DFT results

compound; symmetry; system; method; remark; result
tetragonal SnCuOS; P4/nmm, No. 129; -; r2SCAN+rVV10; -; cell volume per atom 19.7 Å³ per atom
C18H10S2; P21/c; -; rVV10; -; formation energy -0.07 eV/atom
rhombohedral WTa3S6; R3, No. 146; uniaxial ε_[11-20] = +2.4%, ε⊥ = 0; r2SCAN; -; "mean nearest-neighbour (NN) spacing 2.440 Å; shortest bond length from S to its first coordination sphere 2.411 Å; maximum distance from S to its first-shell neighbors 2.565 Å"
ZrCo2Zn; Fm-3m; -; PET-OMat-S (machine-learned potential); -; cell volume per atom 13.7 Å³ per atom
beta-Ga2Se3; Cc, No. 9; +5.4% [100]/[010] shear strain; r2SCAN; -; electron band mass 0.18 m₀
tetragonal Pd6SbTe2; I4mm, No. 107; at 5 gigapascals; PBEsol; -; cell volume per atom 17.9 Å³ per atom
orthorhombic ordered MgHfSb0.5As0.5; Cmcm, No. 63; under biaxial strain of +0.5% in the (001) plane; r2SCAN; -; calculated band-gap energy 0.00 eV
rhombohedral Au3Mg4Ge; R-3m, No. 166; -; HSE06; doubtful: it includes the strain energy of another functional's geometry; formation energy -0.45 eV/atom
double perovskite Sr2AlTaO6; Fm-3m; +1.5% biaxial strain in the (110) plane; mBJ; -; calculated smallest direct gap 4.709 eV
trigonal ordered In0.25Al0.75As0.875P0.125; P3m1, No. 156; -; PET-OMat-S (machine-learned potential); -; "modulus of rigidity (Hill average) 36.18 GPa; isotropic Young's modulus in the Voigt–Reuss–Hill (VRH) scheme 91.25 GPa; elastic stiffness coefficient c11 115.4 GPa; elastic stiffness coefficient c12 42.49 GPa; elastic stiffness coefficient c13 31.65 GPa; elastic stiffness coefficient c33 130.7 GPa"
monoclinic ReRh3As4; Pm, No. 6; under biaxial strain of +1% in the (001) plane; r2SCAN; -; cell volume per atom 15.8 Å³ per atom
tetragonal Au3Lu2Y; P4/mmm, No. 123; constrained to the YSc2Au3 lattice; OFR2; -; "reflectivity at 589 nm 61.11 %; n(589 nm) 1.079; optical constant k at λ = 589 nm 2.603; n(193 nm) 1.895; optical constant k at λ = 193 nm 2.127"